{"compound": "CsNaAg2Se2", "space_group": "P-3m1", "method": "WC", "formation energy [eV per atom]": -0.70}
{"compound": "Hf2SnS3Se3", "space_group": "R3", "method": "TPSS", "remark": "doubtful: it includes the strain energy of another functional's geometry", "formation energy [eV per atom]": -1.08}